Simulation summary

the gas-phase ion-pair formation e⁻ + tBuOH → (CH3)2COH⁺ + CH3⁻ + e⁻ (parent molecule: tert-butanol) was studied in PBE0-D3(BJ)//ωB97X-D3(BJ) (remark: not checked against measurements), where its thermodynamic threshold (T = 0 K) equals 9.67 eV.
the gas-phase dissociative ionization e⁻ + Si(nPr) → Si⁺ + nPr + 2 e⁻ was studied in B2GP-PLYP-D3(BJ)//ωB97X-D3(BJ) (remark: not checked against measurements), where its thermodynamic threshold (T = 0 K) equals 10.77 eV.
Within B2GP-PLYP-D3(BJ)//ωB97X-D3(BJ), the gas-phase dissociative electron attachment e⁻ + Mo(NtBu)2(NH2) → Mo(NtBu)2 + NH2⁻ (remark: not checked against measurements; a ground state's spin is unsure) is found to have a thermodynamic threshold (T = 0 K) of 3.51 eV.
Within PBE0-D3(BJ)//ωB97X-D3(BJ), the gas-phase ion-pair formation e⁻ + SnMe3(SiMe3) → SnMe2(SiMe3)⁺ + CH3⁻ + e⁻ (remark: not checked against measurements) is found to have a thermodynamic threshold (T = 0 K) of 8.81 eV.
the gas-phase dissociative electron attachment e⁻ + AsCl2(NEt2) → AsCl(NEt2)⁻ + Cl was studied in B2GP-PLYP-D3(BJ)//ωB97X-D3(BJ) (remark: not checked against measurements), where its thermodynamic threshold (T = 0 K) equals 1.91 eV.
Within B2GP-PLYP-D3(BJ)//ωB97X-D3(BJ), the gas-phase dissociative electron attachment e⁻ + H2O → OH + H⁻ (remark: not checked against measurements) is found to have a thermodynamic threshold (T = 0 K) of 4.42 eV.
electron-impact cracking of SiF(OH)2 gas to SiF(OH)⁺ + OH + 2e⁻ was studied in PBE0-D3(BJ)//ωB97X-D3(BJ) (remark: not checked against measurements), where its thermodynamic threshold (T = 0 K) equals 13.17 eV.
the gas-phase dipolar dissociation e⁻ + Co(CO)3 → Co(CO)2⁻ + CO⁺ + e⁻ was studied in r²SCAN-D4//ωB97X-D3(BJ) (remark: not checked against measurements; a ground state's spin is unsure), where its thermodynamic threshold (T = 0 K) equals 14.54 eV.
Within B2GP-PLYP-D3(BJ)//ωB97X-D3(BJ), the gas-phase dissociative electron attachment e⁻ + iPrCp → C5H4⁻ (SMILES [C]1C=CC=C1) + iPr (parent molecule: isopropylcyclopentadienyl radical) (remark: not checked against measurements) is found to have a thermodynamic threshold (T = 0 K) of 2.54 eV.
the gas-phase DI channel e⁻ + SbBr2 → 2e⁻ + SbBr⁺ + Br was studied in CCSD(T)//ωB97X-D3(BJ) (remark: not checked against measurements), where its thermodynamic threshold (T = 0 K) equals 10.80 eV.
Within PBE0-D3(BJ)//ωB97X-D3(BJ), the gas-phase ion-pair formation e⁻ + NiCl2(cod) → NiCl2⁻ + cod⁺ + e⁻ (cod: 1,5-cyclooctadiene) (remark: not checked against measurements) is found to have a thermodynamic threshold (T = 0 K) of 6.77 eV.
Within r²SCAN-D4//ωB97X-D3(BJ), the gas-phase ion-pair formation e⁻ + Ta(NtBu)Br2 → TaBr2⁻ + NtBu⁺ (rearranged) + e⁻ (remark: not checked against measurements; a ground state's spin is unsure) is found to have a thermodynamic threshold (T = 0 K) of 10.63 eV.
the formation of the SF5⁺/Cl⁻ ion pair in electron collisions with free SF5Cl molecules was studied in PBE0-D3(BJ)//ωB97X-D3(BJ) (remark: not checked against measurements), where its thermodynamic threshold (T = 0 K) equals 8.60 eV.
the gas-phase dissociative electron attachment e⁻ + Sn(tBu)(NMe2)2 → Sn(tBu)(NMe2) + NMe2⁻ was studied in r²SCAN-D4//ωB97X-D3(BJ) (remark: not checked against measurements), where its thermodynamic threshold (T = 0 K) equals 0.79 eV.
the gas-phase electron-impact dissociative ionization SiH3(NiPr2) + e⁻ → H⁺ + SiH2(NiPr2) + 2e⁻ was studied in CCSD(T)//ωB97X-D3(BJ) (remark: not checked against measurements), where its thermodynamic threshold (T = 0 K) equals 17.38 eV.
Within B2GP-PLYP-D3(BJ)//ωB97X-D3(BJ), the gas-phase DI channel e⁻ + RuOCl4 → 2e⁻ + RuCl4⁺ + O (remark: not checked against measurements) is found to have a thermodynamic threshold (T = 0 K) of 13.19 eV.
Within r²SCAN-D4//ωB97X-D3(BJ), the dissociative attachment process e + GaCl2(NSi2H6) → Cl⁻ + GaCl(NSi2H6) in the gas phase (remark: not checked against measurements) is found to have a thermodynamic threshold (T = 0 K) of 0.64 eV.
Within PBE0-D3(BJ)//ωB97X-D3(BJ), the gas-phase electron-impact dissociative ionization CHFClI + e⁻ → F⁺ + CHClI + 2e⁻ is found to have a thermodynamic threshold (T = 0 K) of 21.83 eV.
Within PBE0-D3(BJ)//ωB97X-D3(BJ), the dissociative attachment process e + MoOCl(NH2) → O⁻ + MoCl(NH2) in the gas phase (remark: not checked against measurements; a ground state's spin is unsure) is found to have a thermodynamic threshold (T = 0 K) of 4.93 eV.
the gas-phase ion-pair formation e⁻ + Zn(tBu)2 → Zn(tBu)⁻ + tBu⁺ + e⁻ was studied in ωB97M-V//ωB97X-D3(BJ) (remark: not checked against measurements), where its thermodynamic threshold (T = 0 K) equals 8.11 eV.
Ta–Cl bond cleavage on electron attachment to gas-phase TaCl giving Cl⁻ and neutral Ta was studied in ωB97M-V//ωB97X-D3(BJ) (remark: not checked against measurements; a ground state's spin is unsure; an atom's spin-orbit lowering may be too small), where its thermodynamic threshold (T = 0 K) equals 0.70 eV.
the gas-phase dissociative ionization e⁻ + Ru(MeCp)2 → Ru(MeCp) + MeCp⁺ + 2 e⁻ was studied in B2GP-PLYP-D3(BJ)//ωB97X-D3(BJ) (remark: not checked against measurements; a ground state's spin is unsure), where its thermodynamic threshold (T = 0 K) equals 14.17 eV.
electron ionization of gaseous ZrCl with loss of a neutral chlorine atom to leave Zr⁺ + 2e⁻ was studied in B2GP-PLYP-D3(BJ)//ωB97X-D3(BJ) (remark: not checked against measurements; a ground state's spin is unsure; an atom's spin-orbit lowering may be too small), where its thermodynamic threshold (T = 0 K) equals 11.14 eV.
the gas-phase DI channel e⁻ + TaHF4 → 2e⁻ + TaHF3⁺ + F was studied in B2GP-PLYP-D3(BJ)//ωB97X-D3(BJ) (remark: not checked against measurements), where its thermodynamic threshold (T = 0 K) equals 13.70 eV.
the gas-phase dissociative ionization e⁻ + HfEt → Hf + C2H5⁺ + 2 e⁻ was studied in CCSD(T)//ωB97X-D3(BJ) (remark: not checked against measurements; an atom's spin-orbit lowering may be too small), where its thermodynamic threshold (T = 0 K) equals 10.83 eV.
the gas-phase dissociative electron attachment e⁻ + CuCp(OH) → Cu(OH) + Cp⁻ was studied in PBE0-D3(BJ)//ωB97X-D3(BJ) (remark: not checked against measurements; the double hybrid and the other functionals disagree), where its thermodynamic threshold (T = 0 K) equals 0.46 eV.
Within ωB97M-V//ωB97X-D3(BJ), the gas-phase ion-pair formation e⁻ + 2-C5F8 → C2F5⁺ + CF3CC⁻ + e⁻ (parent molecule: octafluoro-2-pentyne) (remark: not checked against measurements) is found to have a thermodynamic threshold (T = 0 K) of 10.33 eV.
Within CCSD(T)//ωB97X-D3(BJ), the gas-phase dissociative electron attachment e⁻ + SiEt(OMe)2 → SiEt(OMe) + OCH3⁻ (remark: not checked against measurements) is found to have a thermodynamic threshold (T = 0 K) of 1.83 eV.
the gas-phase dissociative electron attachment e⁻ + SiH(OMe)2 → SiH(OMe)⁻ + OCH3 was studied in B2GP-PLYP-D3(BJ)//ωB97X-D3(BJ) (remark: not checked against measurements), where its thermodynamic threshold (T = 0 K) equals 3.08 eV.
Within PBE0-D3(BJ)//ωB97X-D3(BJ), the gas-phase electron-impact dissociative ionization WI3 + e⁻ → I⁺ + WI2 + 2e⁻ (remark: not checked against measurements; includes a large, rough spin-orbit shift) is found to have a thermodynamic threshold (T = 0 K) of 13.46 eV.
Within ωB97M-V//ωB97X-D3(BJ), the gas-phase dissociative ionization e⁻ + ZnMe(dmae) → ZnMe⁺ + dmae + 2 e⁻ (dmae: 2-dimethylaminoethoxo) (remark: not checked against measurements) is found to have a thermodynamic threshold (T = 0 K) of 11.45 eV.
Within ωB97M-V//ωB97X-D3(BJ), the dissociative attachment process e + RhCl(PF3)2 → Cl⁻ + Rh(PF3)2 in the gas phase (remark: not checked against measurements) is found to have a thermodynamic threshold (T = 0 K) of 0.06 eV.